Simulation summary

Formula  Symmetry  Case  Theory  Remark  Specific surface energy [J/m²]
InAl3P2Sb2(11-20) surface  R3m, no. 160  10.5 Å film  vdW-DF2  doubtful: it includes the strain energy of another functional's geometry  0.5
Na5GaGe2  P21/m  (100) surface, 11.1 Å film  LDA  doubtful: it includes the strain energy of another functional's geometry  0.4
CrIr5  Amm2  (110) surface, 6.9 Å film  r2SCAN  doubtful  2.9
Cs2TlVSe4(100) surface  I-42m, no. 121  12.7 Å film  HISS  doubtful: it includes the strain energy of another functional's geometry  0.2
SnGe2SeTe2(010) surface  Cm, no. 8  8.4 Å film  optB86b-vdW  doubtful: it includes the strain energy of another functional's geometry  0.4
LaIn3Bi2(001) surface  C2/c, no. 15  9.2 Å film  WC  doubtful: it includes the strain energy of another functional's geometry  0.4
Zr3TiN4(100) surface  I4/mmm, no. 139  6.7 Å film  PBEsol  -  1.5
TiPdGe(10-10) surface  P63mc, no. 186  10.9 Å film  PBEsol  -  2.0